Calculated properties

Within RPBE on rescaled PBEsol geometries, the step along [1-11] on the (110) surface of NiAl (nickel monoaluminide) (space group Pm-3m, No. 221) (non-reconstructed (6 5 -1) vicinal slab, 1 ML step height, 12.9 Å terrace width) (remark: the same calculation in r2SCAN+rVV10 missed its lab check) is found to have a ledge formation energy per edge repeat unit of 578 meV and a ledge energy per unit length of 114.4 meV/Å.
The step along [0001] on the (10-10) surface of Ru (elemental ruthenium) (space group P6_3/mmc, No. 194) ((4-1-30) vicinal slab, no reconstruction, step height 1 layer, terrace width 9.4 Å, short first interlayer spacing on the terrace, second-lowest-energy step-edge termination (PBEsol), minimum coordination number 5 at Ru) was studied in RPBE on rescaled PBEsol geometries (remark: the same calculation in r2SCAN+rVV10 missed its lab check), where its ledge formation energy per edge repeat unit equals 909 meV and its ledge energy per unit length equals 211.5 meV/Å.